Simulation summary

Ta4Mo3Ir (Pmmm, orthorhombic) by PET-OMat-S (machine-learned potential) -> bulk modulus K 235 GPa
SrCaPt2Al6 (Amm2) by HSE06 -> bulk modulus K 81 GPa
Ca6Pd2Ge (P-62m, hexagonal) by PBEsol -> bulk modulus K 41 GPa
Ta3NbNi2Si4 (Cm, monoclinic) by r2SCAN -> bulk modulus K 229 GPa
CuFeSb (R3m, rhombohedral) by SevenNet-l3i5 (machine-learned potential) -> bulk modulus K 92 GPa
Cs2AgFeCl6 double perovskite by MACE-MPA-0 (machine-learned potential) (remark: not the ground state) -> bulk modulus K 24 GPa
SnZrPtSTe4Se (Cm, monoclinic) by r2SCAN -> bulk modulus K 23 GPa
VZnHgGa (Pmmm, orthorhombic) by PET-OMat-S (machine-learned potential) -> bulk modulus K 109 GPa
CaPdGe (P21/c) by PET-MAD-S 1.6 (machine-learned potential) -> bulk modulus K 64 GPa
Nb2VAu (P4/mmm, tetragonal) by MACE-MPA-0 (machine-learned potential) -> bulk modulus K 145 GPa
TaRuSi (Pnma, orthorhombic) by PBEsol -> bulk modulus K 260 GPa
NbPd3 (P63/mmc) by PET-OMat-S (machine-learned potential) -> bulk modulus K 193 GPa